{"compound": "Y2Ni", "space_group": "Pnma", "method": "r2SCAN meta-GGA", "ΔHf [eV atom⁻¹]": -0.23}
{"compound": "SnLuSbO₆", "space_group": "P312", "method": "r2SCAN meta-GGA", "ΔHf [eV atom⁻¹]": -2.33}
{"compound": "AgTe₅", "space_group": "P1̄", "system": "without spin polarization", "method": "r2SCAN+rVV10", "ΔHf [eV atom⁻¹]": 0.03}
{"compound": "Zn₅Rh₈B₄", "space_group": "Cmmm", "method": "r2SCAN meta-GGA", "ΔHf [eV atom⁻¹]": -0.47}
{"compound": "GeSb₂S₄", "space_group": "R3m", "method": "r2SCAN+rVV10", "ΔHf [eV atom⁻¹]": -0.21}
{"compound": "V₄GaS₈", "space_group": "F4̄3m", "method": "r2SCAN meta-GGA", "ΔHf [eV atom⁻¹]": -1.14}
{"compound": "CaGe6N8", "space_group": "Imm2", "method": "r2SCAN meta-GGA", "ΔHf [eV atom⁻¹]": -0.28}
{"compound": "BaSi₂O₅", "space_group": "Pnma", "method": "r2SCAN meta-GGA", "ΔHf [eV atom⁻¹]": -3.17, "lab value": "formation enthalpy = -609 kcal/mol (298 K)"}
{"compound": "NiHoO₃", "space_group": "Pnma", "method": "r2SCAN meta-GGA", "ΔHf [eV atom⁻¹]": -2.57}
{"compound": "Ir₂Sc₆O", "space_group": "P2₁/c", "method": "r2SCAN meta-GGA", "ΔHf [eV atom⁻¹]": -1.30}
{"compound": "ordered CuGa₀.₅Al₀.₅Te₂", "space_group": "I4̄", "method": "HSE06+D3", "ΔHf [eV atom⁻¹]": -0.38}
{"compound": "ReNa₂Br₆", "space_group": "P2₁/c", "method": "r2SCAN+rVV10", "ΔHf [eV atom⁻¹]": -1.06}
{"compound": "Ni₄Pr₃Si₄", "space_group": "Immm", "method": "r2SCAN meta-GGA", "ΔHf [eV atom⁻¹]": -0.76}
{"compound": "BaSb₃", "space_group": "C2/m", "method": "optB86b-vdW", "ΔHf [eV atom⁻¹]": -0.59}
{"compound": "NbCuTe₂", "space_group": "P6₃mc", "method": "rev-vdW-DF2", "ΔHf [eV atom⁻¹]": -0.24}
{"compound": "Co₄TaYB₄", "space_group": "P4/mmm", "method": "r2SCAN meta-GGA", "ΔHf [eV atom⁻¹]": -0.47}